Calculated properties

Compound, Space group, Case, Functional, Remark, Result
Zn2SnPbW2O12, P-3, -, MN15-L, -, calculated minimum direct energy gap 2.151 eV
trigonal Cd2ZnSe2Te, No. 156, -, r²SCAN, -, formation energy -0.70 eV/atom
rhombohedral Li3CuCl4, No. 160, -, WC, without LO-TO splitting, highest Γ-point phonon frequency 438 cm⁻¹
Ru2CuAl3, P4/mmm, -, GGA-PBEsol, -, lowest q = 0 optical phonon frequency ν_opt (minus sign if imaginary) 118.4 cm⁻¹
Mg4La4BiAs3O2, Amm2, -, GGA-PBEsol, -, density of electronic states g(E) within roughly 0.4 eV on either side of the Fermi level 0.461 states/eV per atom; Voigt–Reuss–Hill shear modulus 48.73 GPa; E_Hill 121.2 GPa; Poisson's ratio (Hill) 0.243; longitudinal sound speed in the polycrystalline material 4.766 km/s; polycrystalline transverse sound velocity 2.775 km/s
Zr8W, I4/mmm, "+1% biaxial strain in the (001) plane, other dimensions held", HSE, -, density of electronic states g(E) within roughly 0.2 eV on either side of the Fermi level 1.294 states/eV per atom
monoclinic TaNb2W3Al2, No. 5, -, r²SCAN, -, atomic volume 16.3 Å³ per atom
Si4H8N2S2, C2/c, "-3% biaxial strain in the (100) plane, other dimensions held", HSE, -, calculated electronic band gap 4.29 eV
monoclinic C10Br8, No. 14, -, r2SCAN+D3(BJ), -, effective mass of electrons 1.66 m₀
orthorhombic Li2HgSiS2Se2, No. 42, -, r2SCAN+D3(BJ), -, lowest q = 0 optical phonon frequency ν_opt (minus sign if imaginary) 37.89 cm⁻¹; ε_∞ (isotropic average) 5.692; orientationally averaged refractive index in the long-wavelength limit 2.386
tetragonal MgLa2CoC, No. 123, at 8 GPa, r²SCAN, -, atomic volume 20.0 Å³ per atom
rhombohedral ordered Sn0.6Ge0.1Si0.3, No. 160, -, PET-OMAD-S (machine-learned potential), -, lowest q = 0 optical phonon frequency ν_opt (minus sign if imaginary) 16.50 cm⁻¹
tetragonal Ir4HgAl3, No. 123, -, SCAN+rVV10, -, formation energy -0.60 eV/atom
Na3BrI2, Imm2, -, TASK, -, calculated minimum direct energy gap 6.968 eV
monoclinic Bi3SbS3Te3, No. 6, -, HSE, -, calculated minimum direct energy gap 0.814 eV
Ta2O5, Pbam, +1% uniaxial strain along [100], mBJ, doubtful, harmonic mean of the directional hole effective masses 5.491 m₀